First-principles data

At the SevenNet-l3i5+D3(BJ) (machine-learned potential) level, Bi2SSb2Te5 (Cm) shows a Hill shear modulus of 15.63 GPa, a VRH Young's modulus of 40.98 GPa and a Poisson's ratio (Voigt–Reuss–Hill average) of 0.311. At the EAM (force field) level, Co4FePtNi12 (P-1) shows a Hill shear modulus of 74.48 GPa, a VRH Young's modulus of 196.7 GPa, a highest Gamma-point phonon wavenumber of the calculated cell of 315.0 cm^-1, a mixing enthalpy with respect to C2/m Co2FeNi6 and C2/m Co2PtNi6 of -2.410 meV per atom, a Poisson's ratio (Voigt–Reuss–Hill average) of 0.320 and an aggregate compressional wave velocity VP of 5.325 km s⁻¹. According to SevenNet-0 (machine-learned potential), PdNi5 (P-62m) has a Hill shear modulus of 67.42 GPa, a VRH Young's modulus of 182.5 GPa, a single-crystal elastic constant C11 of 292.2 GPa, a single-crystal elastic constant C12 of 172.7 GPa, a single-crystal elastic constant C13 of 143.8 GPa and a single-crystal elastic constant C33 of 366.2 GPa. According to PET-OMat-S (machine-learned potential), Mg6Y2Zr (P6/mmm) has a Hill shear modulus of 27.43 GPa, a VRH Young's modulus of 67.83 GPa, a single-crystal elastic constant C11 of 93.73 GPa, a single-crystal elastic constant C12 of 21.77 GPa, a single-crystal elastic constant C13 of 23.18 GPa and a single-crystal elastic constant C33 of 66.77 GPa.